Computed values

| Crystal | Case | Method | Remark | Result |
|---|---|---|---|---|
| OH-terminated α-cristobalite SiO<sub>2</sub>(101) (4.9 single silanols/nm²) | etch step (*CH2)(*O)2SiF + HF(g) → (*O)2SiF2 + *CH3 (HF breaking the Si-C back bond; CH2 in place of one of the site's O neighbours), A = 1.63 nm² per surface cell | ωB97M-V//r²SCAN+rVV10 with a CCSD(T) cluster correction | r2SCAN+rVV10 missed its lab check on barriers | activation barrier relative to the adsorbed state 2.57 eV; energy of the transition state relative to the isolated reactants 1.95 eV; backward reaction barrier 2.53 eV |
| H-passivated Si(001)-(2×1) | reaction SiHCl(g) + H* → SiH2Cl* (insertion in a surface bond) at a surface Si atom, lateral cell area of 2.36 nm² | r²SCAN+rVV10 | not checked against measurements | activation barrier relative to the adsorbed state 0.13 eV; apparent activation energy (TS relative to the separated reactants) -0.79 eV; backward reaction barrier 1.73 eV |